DFT results

rhombohedral Sb2Te3 (space group R-3m), Ga on Sb's site by DD-RSH-CAM → nearest-neighbour Ga–Te distance, charge state 0 2.78 Å, distance of the Ga atom from the lattice site, charge 0 0.16 Å, nearest-neighbour Ga–Te distance, charge state -2 2.97 Å, distance of the Ga atom from the lattice site, charge -2 0.04 Å
zinc-blende AlAs (space group F-43m), interstitial Cu, charge +1, no free-carrier scattering by r2SCAN + T-matrix and Boltzmann transport (remark: this method missed its lab check on dopants that give free carriers; the defect's scattering is probably a little low) → concentration of defects at which the phonon thermal conductivity at 300 K falls by 10% 2.4e+18 cm⁻³, concentration of defects at which the phonon thermal conductivity at 300 K falls by 50% 3.7e+19 cm⁻³
gaseous AlCl2(StBu)⁺, doublet, cation of: (tert-butanethiolato)dichloroaluminium by ωB97X-D3(BJ) → zero-point energy 3.466 eV
cyclo[CH2CH2CH2CH2CH2CH2]* on Al-terminated RuAl(100) by rev-vdW-DF2 → carbon–carbon bond length in the adsorbate 1.53 Å
the product complex of the gas-phase ligand exchange AlCl3 + AlH3 → AlHCl2 + AlH2Cl, singlet by ωB97X-D3(BJ) → Al–Cl separation for the bond that undergoes scission in the reaction 2.26 Å, Mayer bond order of the reaction's scissile Al–Cl bond 0.69, Al–H separation for the bond that undergoes scission in the reaction 4.24 Å, Mayer bond order of the reaction's scissile Al–H bond 0.00, aluminum–hydrogen distance for the bond that the reaction forms 1.56 Å, MBO of the Al–H bond that forms in the reaction 0.97
dissociation of adsorbed MoO(NH3)Cl3 into adsorbed MoO(NH2)Cl3 and H on Mo/N-terminated β-Mo2N(001) by optB88-vdW//rev-vdW-DF2 (remark: the same calculation in rev-vdW-DF2 missed its lab check) → energy barrier for the surface reaction from the adsorbed initial state 1.42 eV
clean NiAl(110) surface, surface Ni atom (bonded to 6 Al and 4 Ni, and to Si of the adsorbate; 0.2 Å below the adsorbate-free surface's top heavy atom) beside intact adsorbed Si(OEt)4, areal coverage of 1.08 per square nanometer by r2SCAN ΔSCF on r2SCAN+rVV10 geometries (remark: its lab check passed, but had no case like this; partly dissociated, with a bond stretched by over 18%) → Ni 2p3/2 core-level binding energy (CLBE, Fermi-level reference, aligned to one measured peak) 853.32 eV, Ni 2p3/2 core-level shift with respect to the substrate line 0.45 eV, ΔBE_initial(Ni 2p3/2) vs. substrate peak 0.33 eV, final-state contribution to the Ni 2p3/2 core-level shift relative to the substrate peak 0.12 eV
isolated Ru adatom on W(110) with 25% Zr in the top layer by r2SCAN+rVV10 (remark: this method missed its lab check on metal adatoms; the added element's arrangement is assumed) → Eb of the adatom relative to the free atom (negative = bound) -6.714 eV
rearranged OH-bearing amorphous InGaZnO4 slab with 6.9 F atoms per nm² in place of OH, removal of one surface atom as ZnF2(g), 1.16 nm² surface cell by rev-vdW-DF2//r2SCAN+rVV10 (remark: not checked against measurements; an upper bound; one patch of a glass that a learned potential made) → minimum removal energy over the sites sampled, any ligands coming from the surface 3.43 eV
an As dangling bond (backed by two Ga and one In) near the interface of Al2O3 on In0.5Ga0.5As(110), 0.6 Å into the In0.5Ga0.5As from interface 1, the upper (110) face of In0.5Ga0.5As against Al2O3 by HSE (remark: one site in one model; the defect moves or rebonds away from this site; a charge may be bound only by the small cell; this method failed its lab check on Si and SiC; includes rebonding) → Franck–Condon (vertical) charge transition level, 0 → -1, above the In0.5Ga0.5As valence band edge 0.63 eV, structural relaxation energy after vertical charging, q = 0 to q = -1 0.62 eV, configuration coordinate displacement ΔQ for the 0/-1 transition 12.8 amu^½ Å
SiCl4 adsorbed on aminated monoclinic HfO2(001), with 3.8 bridging NH2 and 3.8 bridging OH per nm², coverage 0.95 per nm², intact by HSE06-D3//r2SCAN+rVV10 (remark: not checked against measurements; the surface is metastable, as it has a lower form) → adsorption energy (negative if bound) -1.60 eV
neutral Y atom interacting with a neutral Os atom in vacuum, lowest potential curve found, separated-atom asymptote set to zero by scalar-relativistic Hartree-Fock (remark: not checked against measurements; lacks spin-orbit coupling, which matters here) → pair interaction energy at an interatomic distance of 1.8 Å 4.421 eV, pair interaction energy at an interatomic distance of 2 Å 1.629 eV